First-principles data

1. K₃Cr₂P₃S₁₂ in P2₁/c: PBE+D3 (remark: it relaxed far from the starting structure; in its own antiferromagnetic order) net magnetization 0.0 Bohr magnetons per atom
2. Heusler Pd₂MnSn: vdW-DF-cx net magnetization 1.0 Bohr magnetons per atom; vs experiment: saturation moment per atom = 1.06 μB (L2_1)
3. tetragonal Mn2Sb in P4/nmm: PBE+D3 net magnetization 0.5 Bohr magnetons per atom; vs experiment: saturation moment per atom = 0.624 μB
4. CuFeSe₂ in P4̄2m: DFT (PBEsol) (remark: in its own antiferromagnetic order) net magnetization 0.0 Bohr magnetons per atom
5. potassium blue bronze (K₃Mo₁₀O₃₀): rVV10 net magnetization 0.0 Bohr magnetons per atom
6. CrF₂ in P2₁/c: rev-vdW-DF2 (remark: in its own antiferromagnetic order) net magnetization 0.0 Bohr magnetons per atom
7. half-Heusler TiCoSb: vdW-DF3-opt2 net magnetization 0.0 Bohr magnetons per atom
8. Ba₃NiSb₂O₉ in P6₃mc: PBE+D3 (remark: in its own antiferromagnetic order) net magnetization 0.0 Bohr magnetons per atom